We ran optB86b-vdW on Nb3Ru [Immm] and found that its E_form is -0.20 eV per atom. When Ca4GeTe5 [I4] is calculated with HSE06, the E_form is -1.46 eV per atom. When B2InSSc4 [P-6m2] is calculated with PBEsol, the E_form is -0.66 eV per atom. We ran HSE06 on BaGaPt4 [F-43m] and found that its E_form is -0.58 eV per atom.